Within B2GP-PLYP-D3(BJ)//ωB97X-D3(BJ), dissociative electron attachment to gas-phase MoO₂ClI yielding O⁻ and MoOClI (remark: not checked against measurements) is found to have a thermochemical threshold energy at 0 K of 5.03 eV. the isolated neutral Ca–W diatomic system (lowest electronic state found, classical scattering by the repulsive part of the potential, by centre-of-mass energy) was studied in scalar-relativistic ωB97M-V (remark: not checked against measurements), where its momentum-transfer cross section (at 100 eV) equals 4.22 Å², its momentum-transfer cross section (at 300 eV) equals 2.64 Å², its momentum-transfer cross section (at 1000 eV) equals 1.45 Å² and its momentum-transfer cross section (at 3000 eV) equals 0.762 Å². Within harmonic transition-state theory on rev-vdW-DF2, the reaction Ru(EtCp)(dmpd)* → Ru(CH3C(CH)CHC(CH2)CH3)(EtCp)* + H* on Ru(0001) precovered with 1.3 dmpd per nm² (1.59 nm² cell, dmpd: 2,4-dimethylpentadienyl) (remark: this method missed its lab check on clean surfaces' barriers; may be too fast, as any rise to the separated fragments isn't counted) is found to have a log10 of the forward rate constant in s⁻¹ (200 °C) of 7.3, a log10 of the forward rate constant in s⁻¹ (300 °C) of 8.2 and a log10 of the forward rate constant in s⁻¹ (400 °C) of 8.9. Within harmonic transition-state theory on rev-vdW-DF2, the reaction CHCC(O)CHC* → CCHCO* + CHC* on Ir(211) (remark: this method missed its lab check on barriers) is found to have a log10 of the forward rate constant in s⁻¹ (200 °C) of 3.0, a log10 of the forward rate constant in s⁻¹ (300 °C) of 4.8, a log10 of the forward rate constant in s⁻¹ (400 °C) of 6.1 and a log10 of the backward rate constant in s⁻¹ (300 °C, per site at unit coverages) of -2.7. Within r2SCAN + spin-orbit coupling, purple plague (AuAl₂) (Fm3̄m, No. 225) (remark: not checked against measurements) is found to have a Fermi surface area summed over both spins of 27.2 Å⁻², a mean Fermi velocity of 11.5 ×10⁵ m/s and a density of states at the Fermi level of 0.289 states/(eV atom). the splitting in aqueous solution, by the F⁻ anion with the NH₄⁺ cation, of the Si–N bond in the Si(NH₂)₂(OH)-NHSiH₃ cluster used to model silicon nitride (3 further explicit waters, etchant at 1 mol/L, its parts already together, associative path) was studied in ωB97M-V/SMD//B3LYP-D4 (remark: this method missed its lab check; probably overstates the barrier, as another protonated group would leave first; ωB97M-V's Si-N barriers are far below those from measured etch rates), where its gas-phase electronic part of the Gibbs energy barrier at 25 °C equals 89.5 kJ/mol, its continuum solvation part of the Gibbs energy barrier at 25 °C equals -21.0 kJ/mol, its zero-point part of the Gibbs energy barrier at 25 °C equals -13.0 kJ/mol, its thermal enthalpy part of the Gibbs energy barrier at 25 °C equals -0.4 kJ/mol and its entropic (-TΔS) part of the Gibbs energy barrier at 25 °C equals 0.8 kJ/mol. Within DLPNO-CCSD(T)/CBS//B3LYP-D4 plus ωB97M-V/SMD solvation, the transformation of H₂O₂ plus GaCl₂(AsH₂)(H₂O) into H₂O plus GaCl₂(OAsH₂)(H₂O) under aqueous conditions (undissociated molecules at 1 mol/L in pure water, no explicit solvent) (remark: checked against only a few measurements) is found to have a Gibbs energy of reaction at 25 °C of -319.6 kJ/mol. Within DFT (r2SCAN), one additional F atom incorporated in an amorphous WSi₂ matrix (in one cell, at the highest saddle of the easiest endless path, with nearby atoms Si 1.70, W 2.15, Si 2.49 Å away) (remark: a learned potential made the glass; no mode is imaginary here, as the unstable one also moves the host) is found to have a vibrational frequency of F in the fixed host (lowest of three modes) of 218 cm⁻¹, a vibrational frequency of F in the fixed host (middle of three modes) of 404 cm⁻¹ and a vibrational frequency of F in the fixed host (highest of three modes) of 502 cm⁻¹. Within r2SCAN + T-matrix and Boltzmann transport, an Au-on-Si substitution in 4H-silicon carbide (P6₃mc, No. 186) (4H polytype, hexagonal (h) Si site, neutral, 3 unpaired electrons, 1e20 defects/cm³) (remark: this method missed its lab check; leaves out scattering by the defect's spin or reorientation) is found to have a mean phonon-defect scattering rate from the mass change alone (2 THz) of 4.3 ns⁻¹, a mean phonon-defect scattering rate from the mass change alone (3 THz) of 56 ns⁻¹, a mean phonon-defect scattering rate from the mass change alone (4 THz) of 790 ns⁻¹, a mean phonon-defect scattering rate from the mass change alone (6 THz) of 130 ns⁻¹, a mean phonon-defect scattering rate from the mass change alone (8 THz) of 62 ns⁻¹ and a mean phonon-defect scattering rate from the mass change alone (12 THz) of 68 ns⁻¹. Within DFT (PBEsol), the band of the antisymmetric Si-O stretch of O bonded to Hf and two Si (the higher in wavenumber of 2 such; one mode per cell) at the reacting site after the step HfCl4 → HfCl3* + Cl* on bare α-quartz SiO2(0001), closed by siloxane bridges (1.4 nm² cell) (remark: such values missed their lab check in r2SCAN+rVV10; the product may have lower forms) is found to have a harmonic wavenumber of 1035 cm-1. AlCl3 adsorbed on amorphous HfO2 with 6.7 F per nm² (coverage 0.84 per nm², intact) was studied in rev-vdW-DF2//r2SCAN+rVV10 (remark: not checked against measurements; one small patch, and a learned potential made the glass; counts from the monomer, though the vapour can be largely dimers; the surface is metastable, as it has a lower form), where its adsorption energy (negative if bound) equals -1.95 eV. Zn on the Ga site complexed with a N-on-O substitution in IGZO (P2/m, No. 10) (Ga and Zn ordered in rows, charge +3, C1 symmetry, local vibrational mode: the 2nd highest of 3, an asymmetric O-N-O stretch) was studied in DFT (r2SCAN) (remark: its lab check passed, but had no case like this), where its harmonic wavenumber equals 915 cm-1 and its harmonic wavenumber (¹⁵N in place of ¹⁴N at the defect's N) equals 896 cm-1. amidinate transfer from Al(Me-amd)Cl* to the Al/Ni-terminated NiAl(110) surface to give AlCl* and Me-amd* (Me-amd: N,N'-dimethylacetamidinate) was studied in harmonic transition-state theory on rev-vdW-DF2 (remark: this method missed its lab check on barriers; no saddle was found on the path), where its log10 of the forward rate constant in s⁻¹ (200 °C) equals 6.6, its log10 of the forward rate constant in s⁻¹ (300 °C) equals 7.6, its log10 of the forward rate constant in s⁻¹ (400 °C) equals 8.4 and its log10 of the backward rate constant in s⁻¹ (300 °C, per site at unit coverages) equals 12.5. Within r2SCAN+rVV10, the reaction C4H12NOSi* + H2 → C4H13NOSi + H* at a full inhibitor layer of bis(dimethylamino)dimethylsilane (bound by SiMe2(NMe2)2 + H* → SiC4H12N* + C2H7N; 1.8 per nm²) on amorphous Al₂O₃ with 7.2×10¹⁴ OH/cm² (1.11 nm² cell) (remark: an unconfirmed saddle; one patch of a glass that a learned potential made; the slab has a lower form) is found to have a Bader charge of the reacting Al atom at the transition state of 2.57 e and a Bader charge of the reacting O atom at the transition state of -1.51 e. The reaction Si (adatom) + Ga (top layer) → Si (top layer) + Ga (adatom) (an adatom's exchange into the top layer) on clean GaAs (110) (1.35 nm² cell) was studied in RPBE//r2SCAN+rVV10 (remark: not checked against measurements), where its reaction energy equals -1.00 eV and its reaction energy (to the product, at the best site found) equals -0.96 eV. orthorhombic Ni₃Sb ((010) top surface, current in that plane and perpendicular to [100], single crystal with fully diffuse surfaces, with the a axis shorter than b) was studied in r2SCAN + a Boltzmann size-effect model (remark: not checked against measurements; its bulk resistivity comes from a calculation that missed its lab check), where its square-wire resistivity at 295 K (5 nm wide) equals 29.4 μΩ cm, its square-wire resistivity at 295 K (10 nm wide) equals 20.1 μΩ cm and its square-wire resistivity at 295 K (20 nm wide) equals 15.6 μΩ cm. interstitial O in a non-crystalline In-Ga-Zn mixed oxide (In:Ga:Zn = 1:2:1 by moles of metal) was studied in DD-PBE0 (remark: a learned potential made the glass; not checked against measurements, and a related check on crystals missed), where its standard deviation over sites of the transition level (0/-2) equals 0.22 eV and its standard deviation over sites of the transition level above valence band (0/-2) equals 0.27 eV. A Zn atom (bonded to 4 O; to 5 O without the defect; 2.50 Å from the defect) at an O vacancy (charge +2; the missing O was bonded to 1 Ga and 3 Zn; nearest metals Zn at 2.0 Å, Zn at 2.5 Å, Zn at 2.7 Å, Ga at 2.8 Å and Ga at 3.1 Å) in a-In–Ga–Zn–O with cation ratio In:Ga:Zn = 1:3:6 was studied in DFT (r2SCAN) (remark: not checked against measurements; a learned potential made the glass; includes a lasting rearrangement of the glass; without the cell's charged background, about 0.2 eV higher per unit of positive charge; with the core hole its sign may differ), where its initial-state Zn 1s binding-energy shift (relative to its element's mean in the defect-free film) equals 0.37 eV and its initial-state Zn 1s binding-energy shift (relative to the same atom without the defect) equals 0.08 eV. the oxygen vacancy near the interface between nitrided SiO₂ and the polar faces of 4H-SiC (4.6 Å into the amorphous SiO2 from interface 1, the Si face, (0001), of 4H-SiC against nitrided SiO2, at a site bonded to 2 Si) was studied in HISS (remark: one site in one model; the same calculation in HSE06 missed its lab check), where its effective correlation energy U (charge +1) equals -0.87 eV and its effective correlation energy U (charge 0) equals 4.74 eV. Within RPBE//rev-vdW-DF2, CHC adlayer on the Rh(211) surface (1.07 nm² cell) (remark: the surface itself rearranges) is found to have a mean formation energy per adsorbate (8.4 per nm², against CH4(g) and H2(g)) of 3.26 eV, a mean formation energy per adsorbate (9.4 per nm², against CH4(g) and H2(g)) of 3.40 eV and a mean formation energy per adsorbate (11.2 per nm², against CH4(g) and H2(g)) of 3.73 eV. Within harmonic transition-state theory on optB88-vdW//rev-vdW-DF2, C₂H₆* dissociation to C₂H₅* + H* on the Al₃Sc(111) surface exposing both Al and Sc (remark: the same calculation in rev-vdW-DF2 missed its lab check on barriers) is found to have a log10 of the forward rate constant in s⁻¹ (200 °C) of -0.8, a log10 of the forward rate constant in s⁻¹ (300 °C) of 1.5, a log10 of the forward rate constant in s⁻¹ (400 °C) of 3.1, a log10 of the backward rate constant in s⁻¹ (300 °C, per site at unit coverages) of 3.2 and a log10 of the reaction probability per collision from the gas (300 °C) of -10.2. Within PBE0-D3(BJ)//ωB97X-D3(BJ), the gas-phase ion-pair formation e⁻ + SeS → Se⁺ + S⁻ + e⁻ (remark: not checked against measurements) is found to have a thermochemical threshold energy at 0 K of 11.64 eV. RuO4 adsorbed on a full inhibitor layer of butanethiol (bound by BuSH → C4H9S* + ½ H2; 6.1 per nm²), less one molecule per cell, on clean (111) facet of Cu (1.48 nm² cell) was studied in transition-state theory on r2SCAN+rVV10 (remark: not checked against measurements; with estimated vibrations), where its Arrhenius activation energy of molecular desorption (250 °C) equals 3.23 eV, its log10 of the prefactor of molecular desorption in s⁻¹ (250 °C) equals 17.0, its log10 of the rate constant of molecular desorption in s⁻¹ (150 °C) equals -21.4, its log10 of the rate constant of molecular desorption in s⁻¹ (250 °C) equals -14.1 and its log10 of the rate constant of molecular desorption in s⁻¹ (350 °C) equals -9.1. B on Si's site next to interstitial H in Si2N2O (Cmc21) (charge +1, spin 1/2, about C1 symmetry, nucleus: B with 1 O at 1.43 Å and 3 N at 1.52 to 1.70 Å, part of the defect, 1.64 Å from the atom with the most spin) was studied in hybrid DFT (HSE06), where its quadrupole coupling eQVzz/h of ¹¹B equals -1.25 MHz, its field-gradient asymmetry η equals 0.80, its net spin on the atom (in its Voronoi cell) equals -0.013 electrons, its net s spin on the atom (in its PAW sphere) equals -0.004 electrons and its net p spin on the atom (in its PAW sphere) equals -0.013 electrons.